CoGe2 [P42/mnm], +3% biaxial strain in the (001) plane
functional: HSE06
calculated band gap: 0.00 eV
lab value: unstrained CoGe2 (phase not stated): band gap = 0 eV (metallic, no gap)

Mg2BeCd3Se6 [P3m1, trigonal]
functional: LDA
calculated band gap: 0.81 eV

Cu2ZnSnSe2Te2 [P1, triclinic], P1 ordering, 67% unlike pairs
functional: r2SCAN
calculated band gap: 0.17 eV

SnSi3O8 [Immm, orthorhombic]
functional: LAK
calculated band gap: 4.72 eV

Ag3AlS4 [I-42m, tetragonal], using the Cu3AlS4 cell parameters
functional: HSE06
calculated band gap: 0.00 eV

Ag3Sn [Imm2, orthorhombic]
functional: PBEsol
calculated band gap: 0.00 eV
lab value: Ag3Sn (Pmmn): band gap = 0 eV (a metal, no gap)

BaSrBiSbO6 [F-43m]
functional: SCAN
calculated band gap: 2.10 eV

hexagonal WC [P-6m2, hexagonal], uniaxial strain ∥ [11-20]: +1.5%
functional: PBEsol
calculated band gap: 0.00 eV
lab value: unstrained WC (P-6m2): band gap = 0 eV (a metal, no gap)